Simulation summary

[LAK on r2SCAN geometries] amorphous Ga-Zn oxide (Ga:Zn = 2:1), O atom (bonded to 2 Ga and 1 Zn; 1.70 Å from the defect) at interstitial H (charge -1; as a hydroxyl; nearest metals Ga at 2.3 Å, Zn at 2.5 Å, Ga at 2.7 Å, Zn at 2.8 Å and Ga at 2.9 Å) (remark: such values missed their lab check; a learned potential made the glass; metals trap two of the electrons): ¹⁷O quadrupole coupling constant (C_Q) = 3.94 MHz
[r2SCAN+rVV10//rev-vdW-DF2] Hf(NH2)F3(a) → Hf(NH2)F2(a) + F(a) on HfN(100)-Hf/N (remark: this method puts whole depositions too far uphill): ΔE_rxn (species adsorbed separately) = 0.47 eV
[HSE06 hybrid DFT] hafnium zirconate (HfZrO4) in No. 4, Ta-on-Hf substitution, ordered structure, atoms exchanged with the bulk elements (remark: a hybrid suits this metal reservoir poorly; not checked against measurements): E_f(q = -4, EF = E_VBM) = 24.09 eV
[r2SCAN meta-GGA] non-crystalline In-Zn oxide of metal composition In:Zn = 5:1, In atom (bonded to 5 O; 3.64 Å from the defect) at an O vacancy holding one H (charge +1; as H on metal; the missing O was bonded to 3 In; nearest metals In at 1.9 Å, In at 2.0 Å, In at 2.1 Å, In at 3.6 Å and In at 3.7 Å) (remark: not checked against measurements; a learned potential made the glass; without the cell's charged background, about 0.2 eV higher per unit of positive charge; with the core hole its sign may differ): In 1s BE shift (initial state only) vs. mean In BE of the defect-free film = 0.17 eV, initial-state chemical shift of the In 1s XPS binding energy from the same atom's defect-free value = 0.06 eV